Calculated properties

hybrid DFT (HSE06) run on PdPb2 (space group I4/mcm), (100) surface, 6.9 Å film (remark: doubtful: it includes the strain energy of another functional's geometry) finished: surface energy = 0.5 J/m2